PBEsol run on Hf2TaWSi2 (Pmn21, no. 31), 2 + 2 superlattice finished: V/N = 17 Å³ per atom
r2SCAN-L run on MgCdTe2 (P4/mmm), 1 + 1 superlattice finished: V/N = 27 Å³ per atom